{"compound": "Si(100)-(2×1):H surface (one H per dimer atom) after substitution of I for H at 5.1 sites/nm²", "system": "recoil ejection of I from the surface, outermost I atom with 1 I-Si bond to the surface, recoil along the outward surface normal, 1.18 nm² cell, 0 K", "method": "HSE06 on r2SCAN geometries", "remark": "the same calculation in r2SCAN missed its lab check on differences between elements' cohesive energies", "energy required to fully detach neutral I without re-optimisation of any atomic positions [eV]": 2.88}
{"compound": "Ga-Zn-O in the amorphous phase (Ga:Zn at. ratio 1:5)", "system": "Zn atom (bonded to 4 O at 1.90 to 2.09 Å) (the higher in coupling of 2 such), pristine structure from quench run 5", "method": "r²SCAN", "remark": "such values missed their lab check; a learned potential made the glass", "⁶⁷Zn C_Q [MHz]": -18.1, "asymmetry parameter η of the electric field gradient tensor": 0.83}
{"compound": "the aqueous oxidation of the Si-H bond of SiF3-H by H2O2 with F⁻", "system": "3 further explicit waters, etchant at 1 mol/L, its parts already together, multistep oxidation", "method": "PBE0-D3(BJ)/SMD//B3LYP-D4", "remark": "this method missed its lab check", "overall free-energy barrier ΔG‡ (25 °C, largest climb from the reactants or any earlier minimum, even an off-pathway one) [kJ mol⁻¹]": 66.2, "per-bond log10 TST rate (rate in s⁻¹) for 1 M preassociated etchant at T = 25 °C": 1.2}
{"compound": "the reaction Ni(iPr-amd)2* → Ni(CH3CH(CH3)NC(CH2)NCH(CH3)CH3)(iPr-amd)* + H* on Ni/Si-terminated NiSi(111) precovered with 1.3 N(CH3)2 per nm²", "system": "1.54 nm² cell, iPr-amd: N,N'-diisopropylacetamidinate", "method": "harmonic transition-state theory on optB88-vdW//rev-vdW-DF2", "remark": "the same calculation in rev-vdW-DF2 missed its lab check on clean surfaces' barriers; the layer rearranges into a higher form than its reference, and a lower one may exist; may be too fast, as any rise to the separated fragments isn't counted", "log₁₀ of the forward rate constant kf (s⁻¹) at 200 °C": 1.6, "log₁₀ of the forward rate constant kf (s⁻¹) at 300 °C": 3.5, "log₁₀ of the forward rate constant kf (s⁻¹) at 400 °C": 4.8}
{"compound": "wurtzite Zn0.67Mg0.33O with Sc on 12.5% of the cation sites and compensating vacancies on 6.25% of the cation sites", "system": "stress-free, one quasi-random Zn23Mg16Sc6O48 cell, single domain", "method": "PBEsol", "remark": "not checked against measurements", "stiffness tensor element c11 [GPa]": 160, "stiffness tensor element c12 [GPa]": 100, "stiffness tensor element c13 [GPa]": 83, "stiffness tensor element c33 [GPa]": 89, "stiffness tensor element c44 [GPa]": 43}
{"compound": "clean diamond C(100)(2×1), symmetric-dimer reconstruction", "system": "Cl atom (bonded to Mo) of intact adsorbed MoO2Cl2, adsorbate coverage of 0.99 per nm²", "method": "r2SCAN+rVV10", "remark": "partly dissociated, with a bond stretched by over 18%", "d_Cl-Mo [Å]": 2.34, "height relative to the topmost heavy atom of the surface before adsorption [Å]": 3.2}
{"compound": "Si dangling bond (backed by three O) with Sb in place of the Si near the interface of SiO2 on Si(110)", "system": "z = 4.3 Å into amorphous SiO₂, with z = 0 at interface 2", "method": "r²SCAN", "remark": "one site in one model; shallow levels aren't counted", "equilibrium charge state for any Fermi level position in the Si gap [e]": 0.00}
{"compound": "m-ZrO₂", "system": "(Oᵢ–Hf_Zr) defect complex, charge -1, spin 1/2, about C1 symmetry, nucleus: Zr with 8 O at 2.06 to 2.37 Å, 2.35 Å from the atom with the most spin", "method": "r2SCAN on HSE06 geometries", "remark": "this charge is never the stable one; the isotropic part is numerically unsure by about 3 MHz; the isotropic part lacks core polarization; in a test radical the isotropic part was over 25% off the all-electron value", "⁹¹Zr isotropic hyperfine coupling constant [MHz]": 4.63}